First-principles data

Task: estimate the r2SCAN result for AgNi₈ (space group No. 139).
Answer: density of states within about 0.2 eV of the Fermi level 1.310 states/eV per atom, spin polarisation near the Fermi level -78.28 % and largest spin moment on one atom 0.738 μB

Q: What does vdW-DF-cx give for Pd₄Ti₃ (space group No. 139)?
A: The density of states within about 0.2 eV of the Fermi level is 0.957 states/eV per atom.

Task: estimate the r2SCAN result for Al₂Ir₂FeMnNb₂ (space group No. 115) (+0.75% biaxial strain in the (001) plane).
Answer: density of states within about 0.2 eV of the Fermi level 0.742 states/eV per atom, spin polarisation near the Fermi level 12.33 %, largest spin moment on one atom 3.631 μB, energy relative to the unstrained cell 0.240 meV/atom and mean in-plane stress, positive in tension -0.619 GPa

Task: estimate the HSE12s result for Mo₂TaSe₂Te₄ (space group No. 156).
Answer: density of states within about 0.2 eV of the Fermi level 0.373 states/eV per atom

Q: What does PBEsol give for Ni₂CoTa₃Si₃ (space group No. 156)?
A: The density of states within about 0.2 eV of the Fermi level is 0.570 states/eV per atom.

Q: What does HSE06 give for RuPt3 (space group P4/nmm)?
A: The density of states within about 0.2 eV of the Fermi level is 0.821 states/eV per atom.

Task: estimate the BEEF-vdW result for Ni₃Pt₂Fe₂ (space group No. 65) (+0.5% uniaxial strain along [100]).
Answer: density of states within about 0.2 eV of the Fermi level 1.081 states/eV per atom, spin polarisation near the Fermi level -58.03 % and largest spin moment on one atom 2.661 μB

Q: What does PBEsol give for AlIn₄Mg₄ (space group No. 8)?
A: The density of states within about 0.2 eV of the Fermi level is 0.422 states/eV per atom.

Q: What does SOGGA give for Mn7InN2 (space group P4/mmm) (remark: doubtful)?
A: The density of states within about 0.2 eV of the Fermi level is 0.927 states/eV per atom, the spin polarisation near the Fermi level is -31.25 % and the largest spin moment on one atom is 2.499 μB.

Q: What does LDA give for GaIn₂Te₂S (space group No. 99) (at 3 GPa)?
A: The density of states within about 0.2 eV of the Fermi level is 0.425 states/eV per atom.

Task: estimate the r2SCAN result for PdZn₆Co (space group No. 123) (at 10 GPa).
Answer: density of states within about 0.2 eV of the Fermi level 0.449 states/eV per atom

Task: estimate the TPSS result for ZrVCN (space group No. 160) (-1% uniaxial strain along [0001]).
Answer: density of states within about 0.2 eV of the Fermi level 0.461 states/eV per atom, mean Fermi velocity 3.968 10⁵ m/s, energy relative to the unstrained cell 1.345 meV/atom and uniaxial stress, positive in tension -3.977 GPa

Q: What does r2SCAN give for Sc2ZnSb4 (space group P-4m2)?
A: The density of states within about 0.2 eV of the Fermi level is 0.309 states/eV per atom.

Task: estimate the PBEsol result for CoNi4Ag3 (space group P4mm) (+3% biaxial strain in the (100) plane, other dimensions held).
Answer: density of states within about 0.2 eV of the Fermi level 1.152 states/eV per atom, spin polarisation near the Fermi level -67.32 %, largest spin moment on one atom 1.835 μB, energy relative to the unstrained cell 22.25 meV/atom and mean in-plane stress, positive in tension 8.750 GPa

Task: estimate the vdW-DF2 result for HgTe (space group P63/mmc) (at 1 GPa).
Answer: density of states within about 0.2 eV of the Fermi level 0.671 states/eV per atom

Task: estimate the PBEsol result for Fe₄ReV (space group No. 216).
Answer: density of states within about 0.2 eV of the Fermi level 1.324 states/eV per atom, spin polarisation near the Fermi level 22.88 %, shear modulus (Hill average) 139.6 GPa, Young's modulus (Hill average) 359.5 GPa, elastic constant C11 448.9 GPa and elastic constant C12 199.4 GPa